F occupying the oxygen site in amorphous 2:2:1 In-Ga-Zn oxide, mean across sites, E$_F$ at CBM, reservoirs ½F$_2$ and ½O$_2$; HSE06 (remark: a learned potential made the glass; not checked against measurements; some sites trap no further electrons; some of its traps are shallow in r2SCAN, and may ionise in a larger cell); defect formation energy, q = -1: 0.43 eV
RuH2(PF3)2 adsorbed on Ru(0001); RPBE//rev-vdW-DF2 (remark: the same calculation in rev-vdW-DF2 missed its lab check; a ligand is bound by another atom than usual); E$_f$ (vs. Ru(s), HF(g), PH$_3$(g), H$_2$(g)): -3.38 eV
cyclo[CH(SiH$_2$)CHCHCHCH] on the Ni termination of δ-Ni$_2$Si(100) (cell axes b < a < c); optB88-vdW//rev-vdW-DF2 (remark: the same calculation in rev-vdW-DF2 missed its lab check); formation energy (gas-phase references: SiH$_4$, CH$_4$, H$_2$): 3.30 eV
CH$_3$CC on Al/Co-terminated CoAl(110); r²SCAN+rVV10//rev-vdW-DF2 (remark: the same calculation in rev-vdW-DF2 missed its lab check; the slab's lower magnetic state isn't used); formation energy relative to CH$_4$(g) and H$_2$(g): 2.99 eV
CH$_3$CH$_2$CHC adsorbed on the Ir(111) surface; optB88-vdW//rev-vdW-DF2 (remark: the same calculation in rev-vdW-DF2 missed its lab check); formation energy relative to CH$_4$(g) and H$_2$(g): 2.32 eV
H interstitial near the interface of coherent Si$_{0.75}$Ge$_{0.25}$ on Si(001), 1.3 Å into the Si from interface 1, bonded to 2 Si at charge +1, bonded to 1 Si at charge -1, Fermi level at the VBM of Si0.75Ge0.25, against H2 molecules; r²SCAN (remark: one site in one model; not checked against measurements); formation energy (q = +1): 1.30 eV; formation energy (q = 0): 1.67 eV; formation energy (q = -1): 1.91 eV
N occupying the oxygen site in amorphous 5:1:3 In-Ga-Zn oxide, at an O site originally bonded to In at 2.07 Å, Zn at 2.15 Å, In at 2.23 Å, In at 2.34 Å, Fermi level at the conduction band minimum, against ½N2 and ½O2; DD-PBE0 (remark: a learned potential made the glass; not checked against measurements, and a related check on crystals missed; one site in one model; may include the glass's own relaxation); defect formation energy, q = +1: 5.51 eV; defect formation energy, q = -1: 4.04 eV
CH$_3$C(CH$_2$)CH$_2$ on Al/Ni-terminated NiAl(110); optB88-vdW//rev-vdW-DF2 (remark: the same calculation in rev-vdW-DF2 missed its lab check); formation energy relative to CH$_4$(g) and H$_2$(g): 3.27 eV
Si vacancy near the interface of HfO2/SiO2 on Si0.75Ge0.25(001) strained to Si, 7.3 Å into the Si0.75Ge0.25 from interface 1, the upper (001) face of Si0.75Ge0.25 against SiO2, at a site bonded to 2 Ge + 2 Si, Fermi level at the VBM of Si0.75Ge0.25, against Si; HISS (remark: one site in one model; a charge may be bound only by the small cell; an unsure charge correction; not checked against measurements); formation energy (q = -4): 5.21 eV
substitutional Cl on the O site in amorphous Ga-Zn-O (Ga:Zn = 2:1), O site, d(O–Ga) = 1.84, 1.88 Å and d(O–Zn) = 1.96 Å in the pristine structure, E$_F$ = E$_{CBM}$, chemical potentials from ½Cl$_2$ and ½O$_2$; HSE06 (relaxed in HSE06) (remark: a learned potential made the glass; not checked against measurements; one site in one model); defect formation energy, q = +1: 2.43 eV
nitrogen adatom on the silicon-terminated NbSi$_2$(10$\bar{1}$2) surface; RPBE//rev-vdW-DF2 (remark: the same calculation in rev-vdW-DF2 missed its lab check; the surface itself rearranges); formation energy relative to NH$_3$(g) and H$_2$(g): 0.06 eV
CHOH on Co/Si-terminated CoSi(100); RPBE//rev-vdW-DF2 (remark: the same calculation in rev-vdW-DF2 missed its lab check); formation energy (gas-phase references: CH$_4$, H$_2$O, H$_2$): 2.08 eV
MoO$_2$(C$_2$H$_4$)I adsorbed on the Mo(110) surface; optB88-vdW//rev-vdW-DF2 (remark: the same calculation in rev-vdW-DF2 missed its lab check); E$_{form}$ (ref. Mo(s), CH$_4$(g), HI(g), H$_2$O(g), H$_2$(g)): -3.69 eV
CH3C(CH)NC(CH3)(O)NC(CH2)CH2 adsorbed on Cu(111); RPBE//rev-vdW-DF2 (remark: the same calculation in rev-vdW-DF2 missed its lab check); formation energy relative to CH$_4$(g), NH$_3$(g), H$_2$O(g) and H$_2$(g): 14.65 eV
Rh(Me-amd) adsorbed on Si-terminated MnP-type RhSi(011) (axes b < a < c), Me-amd: N,N'-dimethylacetamidinate; optB88-vdW//rev-vdW-DF2 (remark: the same calculation in rev-vdW-DF2 missed its lab check); E$_f$ (vs. Rh(s), CH$_4$(g), NH$_3$(g), H$_2$(g)): 2.82 eV
H_i near the interface of nitrided SiO$_2$ with polar-face 4H-SiC, 1.1 Å into the amorphous SiO2 from interface 1, the Si face, (0001), of 4H-SiC against nitrided SiO2, bonded to 1 C at charge +2, bonded to 1 Si at charge -1, Fermi level at the VBM of 4H-SiC, against H2 molecules; HSE06 (remark: one site in one model; not checked against measurements); formation energy (q = +1): -2.29 eV; formation energy (q = 0): -0.48 eV; formation energy (q = -1): 1.68 eV